First-principles data

AM05 predicts that Li1 Pt1 Si1 (space group F-43m) (+3% (001) biaxial strain) has a mean density of states in a window of roughly ±0.2 eV centred on E_F of 0.442 states/eV per atom, a mean Fermi velocity ⟨v_F⟩ of 8.169 10⁵ m/s, an energy relative to the unstrained structure of 8.953 meV per atom and an average in-plane stress (σ_xx + σ_yy)/2 (tensile > 0) of 3.150 GPa. DFT (PBE) predicts that N3 Ta1 Ti1 Zr1 (space group P3m1) has a mean density of states in a window of roughly ±0.2 eV centred on E_F of 0.422 states/eV per atom. WC predicts that AgLiCu2Te2 (space group P-3m1) has a mean density of states in a window of roughly ±0.2 eV centred on E_F of 0.069 states/eV per atom. DFT-LDA predicts that Nb1 Se2 Sn1 Te2 (space group P2/m) has a mean density of states in a window of roughly ±0.2 eV centred on E_F of 0.443 states/eV per atom. GFN1-xTB (tight binding) gives WNbS3Se (space group P3m1) a mean density of states in a window of roughly ±0.2 eV centred on E_F of 0.744 states/eV per atom, a Hill-averaged shear modulus G_H of 19.52 GPa, an E_Hill of 52.25 GPa, a stiffness matrix element C11 of 134.7 GPa, a stiffness matrix element C12 of 40.66 GPa and a stiffness matrix element C13 of 14.80 GPa. revTPSS predicts that ZnGeN2 (space group P-6m2) (on the lattice of ZnSiN2) has a mean density of states in a window of roughly ±0.2 eV centred on E_F of 0.274 states/eV per atom and a mean Fermi velocity ⟨v_F⟩ of 4.387 10⁵ m/s. r2SCAN+rVV10 predicts that Hf1 N4 Nb2 Zr1 (space group P2/m) has a mean density of states in a window of roughly ±0.2 eV centred on E_F of 0.333 states/eV per atom. DFT (PBE) gives Pb1 Si1 Sn3 (space group R3m) (at the lattice parameters of Sn3GeSi) a mean density of states in a window of roughly ±0.2 eV centred on E_F of 0.128 states/eV per atom. DFT (PBE) gives C2 Hf1 Zr1 (space group R-3m) a mean density of states in a window of roughly ±0.2 eV centred on E_F of 0.145 states/eV per atom. DFT (PBEsol) gives In2 N1 Sb1 (space group R-3m) a mean density of states in a window of roughly ±0.2 eV centred on E_F of 0.434 states/eV per atom and a mean Fermi velocity ⟨v_F⟩ of 6.914 10⁵ m/s. r2SCAN meta-GGA gives Co4 Ir2 Mo1 W1 (space group Amm2) a mean density of states in a window of roughly ±0.2 eV centred on E_F of 0.477 states/eV per atom, a spin polarization near the Fermi level of 6.82 % and a highest spin magnetic moment among all atomic sites of 1.206 μB. DFT-LDA predicts that C16 Zr2Ni (space group I4/mcm) (-3% uniaxial strain along [100]) has a mean density of states in a window of roughly ±0.2 eV centred on E_F of 1.082 states/eV per atom. r2SCAN meta-GGA gives Pb1 Th1 (space group R-3m) (remark: doubtful) a mean density of states in a window of roughly ±0.2 eV centred on E_F of 0.754 states/eV per atom. DFT (PBE) gives Co3 Fe4 Ni1 (space group P4/mmm) (+1% [110] uniaxial strain) a mean density of states in a window of roughly ±0.2 eV centred on E_F of 1.002 states/eV per atom, a spin polarization near the Fermi level of -70.97 %, a highest spin magnetic moment among all atomic sites of 2.822 μB, an energy relative to the unstrained structure of 0.158 meV per atom and a uniaxial stress (tension positive) of 0.495 GPa. revPBE gives fluorite-type SnO2 a mean density of states in a window of roughly ±0.2 eV centred on E_F of 0.032 states/eV per atom. PW91 gives Si4 Ti2 V1 Zr1 (space group Pmm2) a mean density of states in a window of roughly ±0.2 eV centred on E_F of 0.577 states/eV per atom.